Computed values

1. Pt5Fe (space group Cmmm, orthorhombic): GGA-PBEsol bulk modulus 268 GPa
2. FeSrN (space group P4/nmm, tetragonal): GGA-PBEsol bulk modulus 78 GPa
3. NbV3 (space group P4/mmm, tetragonal): SevenNet-l3i5 (machine-learned potential) bulk modulus 180 GPa
4. Au4YMg (space group F-43m, cubic): BEEF-vdW bulk modulus 93 GPa
5. SnCaO3 (space group Cmcm, orthorhombic): r²SCAN bulk modulus 150 GPa [experimental value: SnCaO3 (Pnma): bulk modulus 163 GPa]
6. Ba2AlTaO6 (space group Fm-3m): MACE-MPA-0 (machine-learned potential) bulk modulus 160 GPa
7. Y2SiS (space group P4/mmm, tetragonal): PET-OMAD-S (machine-learned potential) bulk modulus 78 GPa
8. PbRhIrTi (space group I-4m2, tetragonal): GGA-PBEsol bulk modulus 206 GPa
9. ZnPd2Cr (space group Fmmm, orthorhombic): GGA-PBEsol bulk modulus 161 GPa
10. W4VNb3Zr4 (space group P2/m, monoclinic): GGA-PBEsol bulk modulus 187 GPa
11. SnTlYI6 (space group P312, trigonal): PET-OMat-S (machine-learned potential) bulk modulus 11 GPa
12. V3Mn (space group P4/mmm): GGA-PBEsol bulk modulus 228 GPa